First-principles data

| compound | space group | system | method | remark | result |
|---|---|---|---|---|---|
| neutral complex [MoF(OH)3(H2O)2] in water | - | distorted octahedral, triplet | B3LYP-D4/C-PCM with no outer waters | - | bond length from Mo to F 1.982 Å; shortest bond length from Mo to hydroxide 1.920 Å; longest bond length from Mo to hydroxide 1.959 Å; shortest bond length from Mo to water 2.201 Å; longest bond length from Mo to water 2.319 Å |
| Zr + Cs system (two neutral atoms in free space) | - | pair potential normalized to the Coulomb repulsion of the bare nuclei, lowest electronic state obtained | scalar-relativistic r2SCAN | not checked against measurements; r2SCAN's free Zr atom has a configuration that isn't the lowest in CCSD(T) | screening function (1.8 Å apart) 0.000817; screening function (2 Å apart) 0.000407; screening function (2.2 Å apart) 0.000185; screening function (2.4 Å apart) 7.11e-05; screening function (2.6 Å apart) 9.85e-06; screening function (2.8 Å apart) -2.55e-05 |
| beta-Ga2O3 | C2/m | interstitial H next to interstitial H, charge 0, Cs symmetry | DFT-r2SCAN | the structure may be metastable in r2SCAN | bond length H-H (at the defect) 0.736 Å; net spin moment 0 μB |
| BN adsorbed on Mo(321) | - | - | RPBE//rev-vdW-DF2 | the same calculation in rev-vdW-DF2 missed its lab check | formation energy (against BH3(g), NH3(g) and H2(g)) -2.16 eV |
| amorphous In-Zn mixed oxide with a molar In-to-Zn ratio of 1:5 | - | O atom (bonded to 4 Zn at 1.90 to 2.03 Å), defect-free, melt-quenched sample 1 | HSE06 on r2SCAN geometries | such values missed their lab check; a learned potential made the glass | quadrupole coupling C_Q of ¹⁷O -1.21 MHz |
| low-density amorphous InGaZnO4 (5.24 g/cm³) | - | Ga atom (bonded to 4 O at 1.86 to 1.92 Å), defect-free, melt-quenched sample 2 | HSE06 on r2SCAN geometries | such values missed their lab check; a learned potential made the glass | quadrupole coupling C_Q of ⁷¹Ga 26.1 MHz |
| Heusler Ni2ScAl | - | structure optimized with r2SCAN | LAK + Boltzmann transport with a constant mean free path | the same calculation in r2SCAN missed its lab check | apparent carrier density from the size of the mean Hall coefficient at 295 K 4.85 ×10²² cm⁻³; Hall mobility at 295 K per nm of mean free path 1.42 cm²/(V s) |
| Al1 Pt1 | P213 | off-center substitutional Cl at the Pt site | DFT-r2SCAN | not checked against measurements | formation energy relative to that of Cl's most stable site (extreme Pt-rich limit, where a native defect costs no energy) 0.95 eV; formation energy relative to that of Cl's most stable site (extreme Al-rich limit, where a native defect costs no energy) 0.00 eV; formation energy relative to that of Cl's most stable site (chemical potentials midway between their two extremes) 0.00 eV |
| Ni3Bi2Se2 | C2/m | r2SCAN structure, axes c < b < a | LAK | - | mean Fermi velocity 6.15 ×10⁵ m/s |
| interstitial P at the Σ3 (111)[1-10] symmetric tilt grain boundary in bcc W | - | one P atom per 0.17 nm² of boundary, pulled along its normal at 0 K with the lateral lattice held, 30-site bicrystal 4.5 Å across at its narrowest with boundaries 14 Å apart, strain counted from the clean bicrystal's length | DFT-r2SCAN | - | distance between the W-W neighbours that the load stretches most (at 0% strain) 2.74 Å; radius of the largest void, to the nearest nucleus (at 0% strain) 2.2 Å |
| a-SiCN:H with 39 at.% H (modeled as Si36N22C28H54) | - | reaction Si-C + CH3OH → Si-OCH3 + H-C of one molecule with one Si-C bond, for one 1.96 Å Si–C bond selected for low transition-state energy, attacked Si coordinated by 1 N and 3 C, leaving C by 1 H and 3 Si, at 102°, 111° and 121° to the breaking bond | r2SCAN on r2SCAN+rVV10 geometries | barely checked against measurements; the glass is a bond-switching model; probably about 0.2 eV too low, to judge by coupled cluster on molecules | transition-state energy (relative to the free gas and the empty glass) 1.07 eV; activation barrier (from the molecule's lowest state beside the bond) 0.97 eV |
| Si(100)-(2×1), with one H on each dimer atom | - | methylsilane adsorbed, 1.18 nm² cell | r2SCAN+rVV10 | - | change in the cell's dipole moment on adsorption (positive if its positive end points outward) 0.09 e Å; zero-point correction to the adsorption energy 0.03 eV; harmonic entropy of adsorption (250 °C, 1 bar) -129 J/(mol K) |